DFT results

MnNi (space group P4/mmm, no. 123), under uniaxial strain of +1.5% in the [001] direction by MEAM (force field) => strain energy 0.924 meV per atom, uniaxial normal stress (compression negative) 1.713 GPa